Calculated properties

the aqueous oxidation of the Si-Sb bond of SiF3-SbH2 (a cluster model of antimony-doped silicon) by HO2⁻, 3 further explicit waters, etchant at 1 mol/L, multistep oxidation by B3LYP-D4/C-PCM (remark: this method missed its lab check) => free-energy increase ΔG at 25 °C between the two states identified by ωB97M-V as setting the barrier 13.3 kJ/mol
a free-standing (001) film of 6 cation layers cut from polar orthorhombic (Pca21) ZrO2, polar axis c, 1×2 cell, with 2 × (OH⁻ added on the positive face and H⁺ added on the negative face), doped with 2 Dy for Zr and 1 O vacancy per 53 Å² cell, dopants in the outermost cation layer at the polarization's negative face by r²SCAN on r²SCAN+rVV10 geometries (remark: not checked against measurements; sensitive to the arrangement of H) => change in the vacuum level difference across the slab relative to the undoped slab (positively polarised face minus negatively polarised face) -0.17 eV
As in place of Si at the Pnma-NiSi(010)/TaN(0001) coincidence interface, the latter Ta-terminated and WC-type, most open Si site, solute density 1/1.42 nm⁻², coincidence cell 5:19, twist 7.4°, ε(TaN) = 3.5%, -3% by r²SCAN (remark: not checked against measurements; an idealized interface, with no sites tried inside the TaN) => segregation energy from substitutional solution in the NiSi bulk (negative when the solute is bound) -0.17 eV
rhombohedral Bi2Se3 [R-3m], P atom occupying a Se lattice site, Wyckoff 6c, CN = 3 (Bi), d_avg = 2.85 Å by r²SCAN+rVV10 with HSE06 band edges (remark: spin-orbit coupling matters here, and is left out; a charge may not be stable; an unsure finite-size correction; this method missed its lab check) => (5+/1-) defect level above the top of the valence band 0.16 eV, (5+/1-) defect level below the bottom of the conduction band 0.65 eV
vapor-phase ligand metathesis of TiH3F with SiH4 giving TiH4 and SiH3F by transition-state theory with Eckart tunneling on r²SCAN-D4//ωB97X-D3(BJ) (remark: not checked against measurements) => decadic logarithm of the reaction rate constant in cm³ per molecule per second at 100 °C in the high-pressure limit -27.9, decadic logarithm of the reaction rate constant in cm³ per molecule per second at 200 °C in the high-pressure limit -24.0, decadic logarithm of the reaction rate constant in cm³ per molecule per second at 300 °C in the high-pressure limit -21.5, decadic logarithm of the reaction rate constant in cm³ per molecule per second at 400 °C in the high-pressure limit -19.9
reaction Rh(CH2CHCHCH2)(Cp)* → Rh(cyclo[CCHCHCHCH])(CH2CHCHCH2)* + H* on Rh(111) precovered with 1.9 (Cp) per nm², simulation cell of 1.57 nm² in the surface plane by RPBE//rev-vdW-DF2 (remark: an adsorbate's ring lies on the surface, and has nearly left its metal; an adsorbed state may be short-lived; the reactant is unbound in this method, so this means little) => energy barrier for the surface reaction from the adsorbed initial state 0.64 eV
amorphous Ga-Zn oxide (Ga:Zn = 5:1), O atom (neighbours Ga at 1.82 Å (which has 4 O), Ga at 1.85 Å (4 O), Zn at 2.08 Å (4 O)), defect-free, quenched sample 7, 1 eV broadening, energy scale calibrated to ZnO's measured peak by LAK with a full core hole on r²SCAN geometries (remark: such values missed their lab check; a learned potential made the glass) => X-ray absorption onset E_onset at the O K edge (0.25 Mb criterion) 532.74 eV, O K-edge XAS centroid (528–548 eV) 538.32 eV, energy position of peak 1 of 2 in the O K-edge X-ray absorption near-edge structure 534.6 eV, O K-edge XAS peak position (peak 2 of 2) 544.6 eV
formation of Sn(CH2)(CH3)3 and HCl from Sn(CH3)4 and a free Cl atom via gas-phase abstraction by ωB97X-D3(BJ) => reacting C-H bond length in reactant 1 1.10 Å, first-reactant Mayer bond order for the C–H bond that undergoes reaction 0.95, Sn partial charge in the first reactant (Hirshfeld scheme) 0.52 e, net atomic charge on the first reactant's reaction-site C from Hirshfeld population analysis -0.26 e
MgO [Fm-3m], pair made of a N atom occupying an O lattice site and a N atom occupying an O lattice site, charge +2, spin 1, about D2h symmetry, nucleus: N with 1 N at 1.30 Å and 4 Mg at 2.03 to 2.32 Å, part of the defect and with the most spin, mean of 2 alike by HSE06 => N_p↑ − N_p↓ in the atom's PAW sphere 0.554 electrons
amorphous indium zinc oxide with an atomic In:Zn ratio of 1:1, In atom (bonded to 5 O; 2.69 Å from the defect) at interstitial H (charge +1; as a hydroxyl; nearest metals In at 2.6 Å, In at 2.7 Å, In at 2.8 Å, Zn at 3.0 Å and In at 3.1 Å) by HSE06 on r²SCAN geometries (remark: such values missed their lab check, which had only other elements; a learned potential made the glass) => QCC C_Q for In-115 -224 MHz
InGaZnO4 in a low-density amorphous state at 5.24 g/cm³, O atom (neighbours Zn at 1.91 Å (which has 3 O), Ga at 1.91 Å (3 O), Zn at 1.92 Å (4 O), Zn at 2.11 Å (4 O); 2.74 Å from the defect) at an O vacancy (charge 0; the missing O was bonded to 1 In, 1 Ga and 1 Zn; nearest metals In at 1.4 Å, Ga at 1.4 Å, Zn at 2.6 Å, Zn at 3.4 Å and Zn at 3.5 Å), smeared by 1 eV, energy axis anchored to the peak position measured for ZnO by r²SCAN with half a core hole (remark: not checked against measurements; a learned potential made the glass) => X-ray absorption cross-section σ at O K-edge peak 1 of 4 1.03 Mb, maximum cross-section σ_max of O K-edge absorption peak 2 of 4 1.17 Mb, O K-edge absorption cross section at the 3rd of 4 peaks 0.68 Mb, O K-edge XAS intensity at the top of peak 4 of 4 (as a cross section) 0.53 Mb
amorphous gallium zinc oxide with an atomic Ga:Zn ratio of 2:1, O atom (bonded to 2 Ga and 1 Zn; 3.13 Å from the defect) (the higher in coupling of 2 such) at an O vacancy holding two H (charge +2; as one H on metal and a hydroxyl; the missing O was bonded to 2 Ga and 2 Zn; nearest metals Ga at 1.9 Å, Zn at 1.9 Å, Ga at 2.4 Å, Zn at 2.5 Å and Zn at 3.3 Å) by r²SCAN (remark: such values missed their lab check; a learned potential made the glass) => C_Q(¹⁷O) 5.00 MHz, electric field gradient asymmetry parameter 0.49
bare Ta(110), C atom (in CH3; bonded to 3 H, and to 3 Ta of the surface) of reacted AlMe3 (split into C2H5Al (on Ta), H (on Ta) and CH3 (on Ta)), coverage 0.81 per nm² by PBEsol ΔSCF on r²SCAN+rVV10 geometries (remark: its lab check passed, but had no case like this; other products may be lower) => C 1s binding energy (referenced to the Fermi level, calibrated to one measured line) 284.23 eV
single F atom on a freestanding h-BN monolayer with one N vacancy, transition state for passage through the defect, whose two faces differ after relaxation, one taken as the upper by r²SCAN+rVV10 => highest harmonic vibrational frequency of the guest (sheet fixed) 612 cm-1, ω_harm of the guest (2nd highest mode, fixed sheet) 364 cm-1
gaseous ZrF4(AsH3), name: (arsine)tetrafluorozirconium by binary-encounter-Bethe (BEB) theory on G0W0 levels//ωB97X-D3(BJ) (remark: not checked against measurements) => Maxwellian-averaged ionization rate coefficient at an electron temperature of 2 eV 9.2e-17 m³/s, Maxwellian-averaged ionization rate coefficient at an electron temperature of 3 eV 1.1e-15 m³/s, Maxwellian-averaged ionization rate coefficient at an electron temperature of 5 eV 1e-14 m³/s, Maxwellian-averaged ionization rate coefficient at an electron temperature of 10 eV 6.8e-14 m³/s
amorphous indium zinc oxide with an atomic In:Zn ratio of 2:1, O atom (bonded to 3 In and 1 Zn; 2.77 Å from the defect) at interstitial H (charge -1; as H on metal; nearest metals In at 1.8 Å, In at 2.0 Å, Zn at 2.9 Å, Zn at 3.1 Å and In at 3.4 Å) by HSE06 on r²SCAN geometries (remark: such values missed their lab check; a learned potential made the glass; usually not the lowest form at this charge) => C_Q(¹⁷O) 1.60 MHz
NaCl [Fm-3m], (111)[11-2] shear loading, all other σ_ij = 0 by r²SCAN (remark: past the first instability in r2SCAN) => relative volume change at 28% shear strain 7.0 %, relative volume change at 31.5% shear strain 9.1 %, relative volume change at 35% shear strain 11.3 %, relative volume change at 38.5% shear strain 13.7 %, relative volume change at 42% shear strain 16.4 %, relative volume change at 45.5% shear strain 19.4 %
subsurface O interstitial in Ru(10-11), O coverage 15.1 atoms/nm² (10 per cell), most weakly bound atom at its most stable subsurface site within 2.15 Å of the surface, the rest staying adsorbed by rev-vdW-DF2 => perpendicular height of oxygen measured from the outermost atoms of the clean surface -0.97 Å, distance from the oxygen atom to its nearest ruthenium neighbor 1.92 Å, distance from O to its nearest O neighbor in the adlayer 2.40 Å, partial charge on O from Bader analysis -0.95 e
CHOH* dissociation to HCO* + H* on the RuAl(110) surface exposing both Al and Ru by harmonic transition-state theory on RPBE//rev-vdW-DF2 (remark: further bonds break past the saddle) => log10 k_f(200 °C) in s⁻¹ 8.9, log10 k_f(300 °C) in s⁻¹ 9.7, log10 k_f(400 °C) in s⁻¹ 10.3, log10 of the site-normalized backward rate constant in s⁻¹ at unit coverages, 300 °C 1.9
aqueous species Mn(H2PO4)(H2O)5²⁺, octahedral, quintet, ligand bound by 1 phosphoryl O, protonated at phosphoryl O ×2; ligand, in any protonation state: phosphate by B3LYP-D4/C-PCM with 12 explicit outer waters => average Mn–O(phosphoryl) bond length 1.849 Å, ⟨r(Mn–OH2)⟩ 2.083 Å, H-bond count with outer waters (solute as donor) 10, number of solute–outer water hydrogen bonds with the solute as acceptor 1
normal-density amorphous SiO2 generated by bond switching, reaction Si-O + H2 → Si-H + H-O of one molecule with one Si-O bond, scission of a representative 1.62 Å bond, with 4 O around the attacked silicon and 2 Si subtending 127° at the leaving oxygen by rev-vdW-DF2 on r²SCAN+rVV10 geometries (remark: the same calculation in r2SCAN+rVV10 missed its lab check on reaction energies; the glass is a bond-switching model) => reaction energy ΔE referenced to the isolated molecule and the bare glass, negative if favorable 1.63 eV
(111) face of bare iridium, ordered monolayer of the carboxylic acid C12H22O2 (R-COOH → RCOO* + ½ H2, R = undec-10-enyl), 3.93 molecules/nm², 1 per cell by BEEF-vdW on rev-vdW-DF2 geometries (remark: this kind of calculation missed its lab check; such changes were mostly too negative) => ΔWF upon coating -1.63 eV
Al2SbAs [P-4m2], B interstitial, alloy with ordered site occupancies by DD-RSH-CAM (remark: a lower state may be missing; spin-orbit coupling matters here, and is left out; this method missed its lab check) => (1+/0) defect level above the top of the valence band 0.65 eV, (1+/0) defect level below the bottom of the conduction band 0.78 eV, (0/1-) defect level above the top of the valence band 1.11 eV, (0/1-) defect level below the bottom of the conduction band 0.31 eV
SiMe4 adsorbed on bare InP(110), molecular adsorption, coverage 0.68 nm⁻² by r²SCAN+rVV10 (remark: this method missed its lab check) => E_ad (negative values indicate attraction to the surface) -0.55 eV
reactant complex of the gas-phase ligand exchange ScCp2Cl + Al(CH3)3 → Sc(CH3)Cp2 + Al(CH3)2Cl, S = 0 by ωB97M-V//ωB97X-D3(BJ) (remark: not checked against measurements) => H_rel (298 K, separated reactants as zero) -29.1 kJ/mol
an extra Ag atom in organosilicate glass (SiCOH) with one methyl group to three Si, charge +1, mean over cells by HSE06 on r²SCAN geometries (remark: not checked against measurements; the glass is a bond-switching model) => barrier to diffuse 10 Å from its lowest-energy site 0.43 eV
single Co atom adsorbed on the Al(111) surface at a biaxial tensile strain of 3% by transition-state theory on RPBE (remark: not checked against measurements; the adatom is metastable, as it's lower once it enters or rearranges the surface; it's partly embedded in the top layer; the prefactor is assumed, and may be tenfold off) => surface-diffusion hop rate per path, lowest-barrier direction, 25 °C 23000 s⁻¹, surface-diffusion hop rate per path, lowest-barrier direction, 100 °C 1.4e+06 s⁻¹, surface-diffusion hop rate per path, lowest-barrier direction, 250 °C 1.7e+08 s⁻¹, surface-diffusion hop rate per path, lowest-barrier direction, 400 °C 2.6e+09 s⁻¹
Hf0.5Zr0.5O2, tetragonal, S.G. P42/nmc, cation sites 6.25% Mg and 6.25% W, unstressed, disorder represented by a single Hf14Zr14Mg2W2O64 quasirandom cell by HSE06 on r²SCAN+rVV10 geometries (remark: not checked against measurements; the tetragonal cell is distorted, and is tetragonal only on average) => shift of the highest occupied level from its position in the polar Pca2_1 phase, using anion alignment -0.15 eV, anion-aligned conduction band edge, with the polar Pca21 phase's conduction band edge as zero 0.24 eV
extra oxygen atom in an interstitial position near the boundary between Al2O3 (amorphous) and In2O3(001) (bixbyite), 0.0 Å into the amorphous Al2O3 from interface 2, bonded to 2 Al + 1 O at charge +2, bonded to 4 In at charge -2 by HSE06 (remark: one site in one model; its depth differs with its charge; this method missed its lab check) => effective correlation energy U (negative for negative-U behavior), charge state 0 2.10 eV
β-ZrF4(100) with one additional formula unit of ZrF4, ligand transfer F* + NbCl5 → Cl* + NbFCl4, which hands Cl to the added Zr atom (originally bonded to 6 F), lateral cell area of 1.54 nm² by transition-state theory on RPBE//r²SCAN+rVV10 (remark: r2SCAN+rVV10 missed its lab check on barriers; a higher saddle may lie on the way; a lower path may exist) => log10 of the rate per vacant site in s⁻¹ for barrier crossing from the gas phase, 1 Torr and 150 °C -6.1, log10 of the rate per vacant site in s⁻¹ for barrier crossing from the gas phase, 1 Torr and 250 °C -5.1, log10 of the rate per vacant site in s⁻¹ for barrier crossing from the gas phase, 1 Torr and 350 °C -4.3
Mg interstitial in a-Ni50Zr50, optimized from starting points in the largest free-volume pockets, avg. over sites by r²SCAN (remark: a learned potential made the glass) => atoms-in-molecules (AIM) charge on Mg at the saddle of the easiest diffusion jump 1.37 e, Bader volume of Mg at the saddle point of the lowest-barrier hop 6.8 Å^3, μ(Mg) at the saddle point, lowest-barrier hop 0 μB, NN distance of Mg (saddle point, lowest-barrier hop) 2.46 Å
(La, P):HfO2, antipolar orthorhombic Pbca, La/(all cations) = 6.25%, P/(all cations) = 6.25%, unstressed, disorder represented by a single Hf28La2P2O64 quasirandom cell by LDA (remark: not checked against measurements) => smallest of the three pseudocubic lattice parameters 5.044 Å, intermediate pseudocubic lattice parameter 5.054 Å, largest of the three pseudocubic cell lengths 5.192 Å